DFT results

Task: estimate the LAK on r2SCAN geometries result for an O atom (bonded to 2 Ga and 1 Zn; 3.09 Å from the defect) at interstitial H (charge -1; as H on metal; nearest metals Zn at 1.6 Å, Zn at 1.8 Å, Ga at 3.1 Å, Ga at 3.1 Å and Zn at 3.3 Å) in a-GaZnO (Ga:Zn = 1:1) (remark: such values missed their lab check; a learned potential made the glass; usually not the lowest form at this charge).
Answer: ¹⁷O quadrupolar coupling constant C_Q 4.95 MHz

Task: estimate the r²SCAN result for an O atom (bonded to 1 In and 2 Ga at 1.84 to 2.43 Å) in amorphous In-Ga-Zn oxide (In:Ga:Zn = 2:3:1) (defect-free, quenched sample 6) (remark: such values missed their lab check; a learned potential made the glass).
Answer: ¹⁷O quadrupolar coupling constant C_Q 6.07 MHz and EFG asymmetry parameter η 0.40

Task: estimate the r²SCAN result for an O atom (bonded to 1 In and 3 Zn at 1.92 to 2.13 Å) in amorphous 2:1:3 indium-gallium-zinc oxide (quenched structure 3, no defects) (remark: such values missed their lab check; a learned potential made the glass).
Answer: ¹⁷O quadrupolar coupling constant C_Q -1.65 MHz and EFG asymmetry parameter η 0.82

Task: estimate the LAK on r2SCAN geometries result for an O atom (bonded to 1 In and 2 Ga; 2.67 Å from the defect) at interstitial H (charge +1; as a hydroxyl; nearest metals Ga at 2.2 Å, Ga at 2.5 Å, In at 2.6 Å, Ga at 2.8 Å and Ga at 3.0 Å) in a-InGaO (In:Ga = 1:5) (remark: such values missed their lab check; a learned potential made the glass).
Answer: ¹⁷O quadrupolar coupling constant C_Q 4.14 MHz

Q: What does HSE06 on r2SCAN geometries give for an O atom (bonded to 3 In and 1 Zn; 3.84 Å from the defect) at an O vacancy (charge +2; the missing O was bonded to 2 In and 1 Zn; nearest metals Zn at 2.2 Å, In at 2.3 Å, In at 2.9 Å, Ga at 3.0 Å and In at 3.6 Å) in amorphous In-Ga-Zn oxide (In:Ga:Zn = 10:1:1) (remark: such values missed their lab check; a learned potential made the glass)?
A: The ¹⁷O quadrupolar coupling constant C_Q is 3.53 MHz.

Q: What does LAK on r2SCAN geometries give for an O atom (bonded to 3 In; 3.00 Å from the defect) at an O vacancy (charge 0; the missing O was bonded to 3 In; nearest metals In at 1.8 Å, In at 2.0 Å, In at 2.6 Å, In at 3.5 Å and In at 3.8 Å) in amorphous In2O3 (remark: such values missed their lab check; a learned potential made the glass; the structure isn't a minimum in HSE06)?
A: The ¹⁷O quadrupolar coupling constant C_Q is 4.99 MHz.

Task: estimate the r²SCAN result for an O atom (bonded to 2 In and 1 Ga; 3.08 Å from the defect) at an O vacancy holding one H (charge +1; as H on metal; the missing O was bonded to 1 In and 2 Ga; nearest metals Ga at 1.7 Å, In at 2.2 Å, Ga at 2.4 Å, In at 3.2 Å and Ga at 3.6 Å) in a-InGaO (In:Ga = 1:2) (remark: such values missed their lab check; a learned potential made the glass).
Answer: ¹⁷O quadrupolar coupling constant C_Q 5.08 MHz and EFG asymmetry parameter η 0.74

Task: estimate the HSE06 on r2SCAN geometries result for an O atom (bonded to 2 In and 1 Ga at 1.84 to 2.16 Å) in amorphous 1:3:6 indium-gallium-zinc oxide (quenched structure 5, no defects) (remark: such values missed their lab check; a learned potential made the glass).
Answer: ¹⁷O quadrupolar coupling constant C_Q 3.02 MHz

Q: What does LAK on r2SCAN geometries give for an O atom (bonded to 2 Ga and 1 Zn; 2.85 Å from the defect) at an O vacancy (charge 0; the missing O was bonded to 2 Ga and 1 Zn; nearest metals Ga at 1.4 Å, Ga at 1.5 Å, Zn at 2.1 Å, Zn at 3.1 Å and Ga at 3.1 Å) in a-GaZnO (Ga:Zn = 2:1) (remark: such values missed their lab check; a learned potential made the glass)?
A: The ¹⁷O quadrupolar coupling constant C_Q is 4.83 MHz.

Q: What does r²SCAN give for an O atom (bonded to 1 In and 2 Ga; 3.99 Å from the defect) at interstitial H (charge -1; as a hydroxyl; nearest metals Zn at 2.5 Å, Ga at 2.5 Å, Ga at 2.6 Å, Zn at 2.9 Å and Ga at 3.1 Å) in amorphous 1:2:1 indium-gallium-zinc oxide (remark: such values missed their lab check; a learned potential made the glass; it may ionize in a larger cell; metals trap two of the electrons, and in HSE06 such forms are almost never as stable as charge +1; includes a lasting rearrangement of the glass)?
A: The ¹⁷O quadrupolar coupling constant C_Q is -4.71 MHz and the EFG asymmetry parameter η is 0.65.

Q: What does LAK on r2SCAN geometries give for an O atom (bonded to 4 In; 3.97 Å from the defect) at interstitial H (charge +1; as a hydroxyl; nearest metals Ga at 2.6 Å, In at 2.6 Å, In at 2.8 Å, In at 3.0 Å and In at 3.3 Å) in amorphous 4:1:1 indium-gallium-zinc oxide (remark: such values missed their lab check; a learned potential made the glass; the structure isn't a minimum in HSE06; includes a lasting rearrangement of the glass)?
A: The ¹⁷O quadrupolar coupling constant C_Q is 2.06 MHz.

Q: What does r²SCAN give for an O atom (bonded to 4 Zn at 1.90 to 1.98 Å) in amorphous Ga-Zn oxide (Ga:Zn = 1:5) (defect-free, quenched sample 4) (remark: such values missed their lab check; a learned potential made the glass)?
A: The ¹⁷O quadrupolar coupling constant C_Q is -1.72 MHz and the EFG asymmetry parameter η is 0.39.

Task: estimate the r²SCAN result for an O atom (bonded to 3 In and 1 Ga; 3.22 Å from the defect) at an O vacancy (charge 0; the missing O was bonded to 2 In and 2 Ga; nearest metals In at 1.8 Å, Ga at 1.8 Å, In at 2.1 Å, Ga at 2.3 Å and Ga at 3.7 Å) in a-InGaO (In:Ga = 2:1) (remark: such values missed their lab check; a learned potential made the glass).
Answer: ¹⁷O quadrupolar coupling constant C_Q 2.20 MHz and EFG asymmetry parameter η 0.40

Q: What does HSE06 on r2SCAN geometries give for an O atom (bonded to 1 In and 2 Ga at 1.85 to 2.14 Å) in amorphous In-Ga-Zn oxide (In:Ga:Zn = 1:4:1) (defect-free, quenched sample 7) (remark: such values missed their lab check; a learned potential made the glass)?
A: The ¹⁷O quadrupolar coupling constant C_Q is 5.49 MHz.

Task: estimate the HSE06 on r2SCAN geometries result for an O atom (bonded to 4 In; 3.18 Å from the defect) at an O vacancy (charge +2; the missing O was bonded to 2 In and 1 Ga; nearest metals Ga at 2.0 Å, In at 2.5 Å, In at 3.0 Å, In at 3.2 Å and Ga at 3.4 Å) in a-InGaO (In:Ga = 3:1) (remark: such values missed their lab check; a learned potential made the glass; includes a lasting rearrangement of the glass).
Answer: ¹⁷O quadrupolar coupling constant C_Q -5.34 MHz

Task: estimate the HSE06 on r2SCAN geometries result for an O atom (bonded to 3 In and 1 Ga; to 2 In and 1 Ga without the defect; 3.04 Å from the defect) at an O vacancy holding one H (charge -1; as H on metal; the missing O was bonded to 2 In and 2 Zn; nearest metals Zn at 1.7 Å, Zn at 1.9 Å, In at 2.4 Å, Zn at 2.5 Å and Ga at 3.2 Å) in amorphous 3:1:1 indium-gallium-zinc oxide (remark: such values missed their lab check; a learned potential made the glass; it may ionize in a larger cell; metals trap two of the electrons, and in HSE06 such forms are almost never as stable as charge +1; includes a lasting rearrangement of the glass).
Answer: ¹⁷O quadrupolar coupling constant C_Q 3.85 MHz